N on O's site near the interface of amorphous Al2O3 on amorphous InGaZn4O7 (0.3 Å into the amorphous Al2O3 from interface 1) was studied in TASK (remark: one site in one model; the glass itself may hold the carrier; the same calculation in HSE06 missed its lab check), where its +1/-1 trap level above the valence band edge of amorphous InGaZn₄O₇ equals 0.32 eV.